## c-In2O3, Zn–Sn defect pair (Zn_In–Sn_In), charge +1, spin 1/2, on the In site with 6 O at a mean 2.19 Å and the In site with 6 O at a mean 2.19 Å, about C1 symmetry, nucleus: In with 6 O at 2.15 to 2.19 Å, 2.17 Å from the atom with the most spin
DD-PBE0 on HSE06 geometries results
remark: a lower, rearranged state exists
C_Q(¹¹⁵In): -105 MHz
Voronoi atomic spin population ρ: -0.009 electrons